compound & space group & system & functional & result \\
\hline
C₁₀H₆Se₂ & P1̄ & biaxially strained by +2% in the (001) plane & HSEsol & calculated smallest direct gap 3.220 eV \\
Cu2CoSn & F-43m & - & BEEF-vdW & calculated band gap 0.0 eV \\
ZrAgGe & P4/nmm & - & DFT-r2SCAN & reflectance at 589 nm 47.23 %; refractive index at 589 nm 3.399; extinction coefficient at 589 nm 2.532; refractive index at 193 nm 1.695; extinction coefficient at 193 nm 2.386 \\
CaPd₄In₂Sn & R3̄m & - & DFT-r2SCAN & bulk modulus 102 GPa \\